DFT results

Within DFT-r2SCAN, Cr2SiO5 (space group I41/amd, no. 141) is found to have a first-step mass uptake from ice of 8.5 %.